DFT results

| formula | symmetry | case | theory | remark | result |
|---|---|---|---|---|---|
| Nb8Ir | Fmmm | - | PBEsol+DMFT | - | maximum PM-phase persistent d-shell moment 0.103 Bohr magnetons; instantaneous d-shell moment (maximum over sites) 1.733 Bohr magnetons; quasiparticle mass enhancement factor m*/mb 1.099 |
| ordered In0.6Al0.4P | C2/m | - | r²SCAN | - | minimum distance between any two atoms 2.528 angstrom |
| Nb14WZn | P4/mmm | neutral niobium vacancy (V_Nb) (site 3 of 5), 32-atom supercell | HISS | - | density of states within about 0.4 eV of the Fermi energy 0.808 states/eV per atom |
| ThPtIn(10-10) slab | P-62m | film thickness 13.0 Å | r²SCAN | - | average nearest-neighbor distance 2.877 angstrom; film thickness t from the outermost nuclear positions 11.56 angstrom; minimum distance between any two atoms 2.763 angstrom |
| InGa4As4Sb(010) slab | Cm | film thickness 4.1 Å | PBEsol | - | ionization potential 5.11 eV |
| Hf2Mo2C3(001) slab | C2/m | film thickness 5.2 Å | r²SCAN | - | density of states within about 0.2 eV of the Fermi energy 0.591 states/eV per atom |
| Sc4Rh2CoPd | R-3m | - | r²SCAN | doubtful: a missing or small moment may come from starting with too little spin, or none | density of states within about 0.4 eV of the Fermi energy 0.559 states/eV per atom |
| BaSrIrGa(11-20) slab | R3m | film thickness 8.7 Å | LDA | - | density of states within about 0.2 eV of the Fermi energy 0.725 states/eV per atom |
| Gd3CuO6(110) slab | P-1 | film thickness 8.8 Å | r²SCAN | doubtful: the cells may differ in a second way, such as a distortion that only some of them made, so their differences needn't come from the stated change | surface energy per unit area 0.97 J/m^2 |
| VCrFe2 | F-43m | - | r²SCAN | doubtful | net spin moment 0.73 μB per atom |
| Cu2SiS3 | Cmc21 | cadmium substituting for copper (Cd_Cu), 1 out of 12 | r²SCAN+D3(BJ)-ATM | - | cell spin magnetic moment 1 Bohr magnetons; largest single-site spin moment (m_max) 0.206 Bohr magnetons |
| Mg2CdHgTe4 | I-4 | - | r²SCAN+rVV10 | - | calculated width of the largest electronic gap close to EF 1.552 eV; calculated HOMO-LUMO gap 1.552 eV |
| LuAuIn | P31m | cadmium substituting for gold (Cd_Au) (next to 3 In and 6 Lu), 1 out of 9 | HISS | - | density of states within about 0.4 eV of the Fermi energy 0.204 states/eV per atom |
| Ag5Se | P-62m | - | r²SCAN | - | density of states within about 0.4 eV of the Fermi energy 0.206 states/eV per atom |
| Mg8LaSb6 | R-3 | As substituting for Sb, 1 in 12 | optB86b-vdW | doubtful: it includes the strain energy of another functional's geometry | substitution energy -0.45 eV |
| Mg2Zn4S3Se3 | Pm | neutral selenium vacancy (V_Se) (site 2 of 3), 24-atom supercell | mBJ | - | calculated width of the largest electronic gap close to EF 2.308 eV; calculated HOMO-LUMO gap 2.308 eV |
| Fe13Ga3 | Amm2 | - | r²SCAN | - | density of states within about 0.4 eV of the Fermi energy 0.518 states/eV per atom; spin polarisation in the vicinity of the Fermi level -38.38 %; largest single-site spin moment (m_max) 2.728 Bohr magnetons |
| BiGaO3 | R-3 | sulfur substituting for oxygen (S_O), 1 out of 24 | r²SCAN | - | substitution energy 2.22 eV |
| In4AlP3Sb2 | I-4m2 | (100) surface, 4.3 Å film | r²SCAN+D3(BJ)-ATM | - | ionization potential 4.90 eV |
| ZrTi2Sn2Se10 | - | gallium substituting for tin (Ga_Sn) in a sheet, 1 out of 6 | HSE06 | - | WF 6.15 eV |
| Ta3ZnC2 | P63/mmc | titanium substituting for tantalum (Ti_Ta) (6-fold site), 1 out of 24 | HSE12 | - | density of states within about 0.4 eV of the Fermi energy 0.271 states/eV per atom |
| Au12Ge | Im-3 | (001) surface, 3.8 Å film | HISS | - | WF 5.39 eV |
| IrCu6 | P-1 | - | MACE-MPA-0 (machine-learned potential) | - | cell volume per atom 12.4 A^3/atom |
| Ba3CaW2O6F8 | P1 | - | PBEsol | - | formation energy from the elements -3.20 eV atom⁻¹ |